Calculations on a Cl-for-S substitution (site 1 of 2) in Pb7S3Se4 (space group C2/m, No. 12) (1/9 substitution) with hybrid DFT (HSE06) (remark: doubtful: the k-mesh, or the interpolation on it, may be too coarse) yield a calculated maximum gap around the Fermi energy of 0.778 eV.

With DFT-PBEsol, we obtain for a neutral O interstitial defect in Na2AgCl3 (space group I4/mmm, No. 139) (30-site supercell) a calculated maximum gap around the Fermi energy of 1.964 eV and a calculated energy gap between occupied and unoccupied states of 1.964 eV.

With HISS, we obtain for a two-dimensional crystal of Ga6Te4SeS a calculated maximum gap around the Fermi energy of 2.629 eV and a calculated energy gap between occupied and unoccupied states of 2.629 eV.

With DFT (r2SCAN), we obtain for neutral Se on the Te site (site 1 of 3) in Pb6SSe2Te3 (space group P3m1, No. 156) (36-site supercell) (remark: doubtful: the cells may differ in a second way, such as a distortion that only some of them made, so their differences needn't come from the stated change) a calculated maximum gap around the Fermi energy of 0.826 eV and a calculated energy gap between occupied and unoccupied states of 0.826 eV.

Calculations on CsVS2O8 (space group P-3, No. 147) with HISS (remark: doubtful) yield a calculated maximum gap around the Fermi energy of 4.652 eV.

With HSE06+D3(BJ), we obtain for Li2PdBr6 (space group P-31m) a calculated maximum gap around the Fermi energy of 2.021 eV and a calculated energy gap between occupied and unoccupied states of 2.021 eV.

With hybrid DFT (HSE06), we obtain for a Hg-for-Ag substitution in AgAlSiSe4 (space group I-4, No. 82) (1/5 substitution) a calculated maximum gap around the Fermi energy of 1.840 eV and a calculated energy gap between occupied and unoccupied states of 0.000 eV.

With DD-r²SCANH, we obtain for MgZnS2 (space group I-42d, No. 122) a calculated maximum gap around the Fermi energy of 4.777 eV and a calculated energy gap between occupied and unoccupied states of 4.777 eV.

Calculations on a neutral Ge vacancy (next to 2 Ge and 2 Si) in Ge3Si2 (space group I4_1/amd, No. 141) (30-site supercell) with hybrid DFT (HSE06) (remark: doubtful: a label or description may not fit the structure that was computed) yield a calculated maximum gap around the Fermi energy of 0.204 eV and a calculated energy gap between occupied and unoccupied states of 0.000 eV. Experiment gives Si0.4Ge0.6 (alloy, amorphous) an optical gap of 1.53 eV (film, hydrogenated (about 10 at.% H), E04 gap (absorption 10^4 cm-1), photothermal deflection spectroscopy).

With hybrid DFT (HSE06), we obtain for O substituting for S (site 2 of 3) in Sr2Hf3S8 (space group C2/m) (1 in 16) a calculated maximum gap around the Fermi energy of 2.694 eV and a calculated energy gap between occupied and unoccupied states of 2.694 eV.

With hybrid DFT (HSE06), we obtain for a Sn-for-Al substitution (3-fold site) in YAl3C3 (space group P6_3/mmc, No. 194) (1/18 substitution) a calculated maximum gap around the Fermi energy of 0.533 eV and a calculated energy gap between occupied and unoccupied states of 0.000 eV.

Calculations on a Ge-for-P substitution (next to 4 Al) in In3Al3P2As4 (space group P3m1, No. 156) (1/6 substitution) with DFT-PBEsol (remark: doubtful: the moment doesn't fit the electron count, so bands are partly filled on this k-mesh) yield a calculated maximum gap around the Fermi energy of 0.597 eV and a calculated energy gap between occupied and unoccupied states of 0.000 eV.